Simulation summary

UCoC2 (P4/nmm) was studied in r²SCAN, where its formation energy equals -0.17 eV per atom.
Within r2SCAN+rVV10, CsAg2Cd4 (I4/mcm) is found to have a formation energy of -0.02 eV per atom.
Ba2AlTaO6 (R-3m) was studied in HSE, where its formation energy equals -3.07 eV per atom.
ordered KIn0.5Ga0.5Se0.5S1.5 (C2/c) was studied in r²SCAN, where its formation energy equals -1.18 eV per atom.